First-principles data

We ran PBEsol on tin disulfide (No. 227) and found that its formation enthalpy is -0.45 eV/atom. In the lab, SnS2 (P-3m1) shows a formation enthalpy of -154 kJ/mol (298 K).
When YLuAl2O6 (No. 121) is calculated with r²SCAN, the me* is 0.67 m₀.
We ran PBEsol on TaNb3N4 (No. 44) and found that its calculated VBM–CBM gap is 0.00 eV.
When NiCuAl (No. 119) is calculated with r²SCAN, the electronic density of states near the Fermi level (within about 0.2 eV) is 0.532 states/eV per atom and the average electron speed at the Fermi level is 7.225 10⁵ m/s.